## NbPS [Immm], compare: mixture
PBEsol results
band gap calculated with the PBEsol functional: 0.00 eV
measured: band gap = 0 eV (a metal, no gap)

## AlCr2N3 [P-3m1], compare: mixture
PBEsol results
band gap calculated with the PBEsol functional: 0.75 eV

## intermetallic MgNi2Ga [Fm-3m], compare: mixture
PBEsol results
band gap calculated with the PBEsol functional: 0.00 eV

## CoBaGeO [P4/nmm], compare: mixture
PBEsol results
band gap calculated with the PBEsol functional: 0.00 eV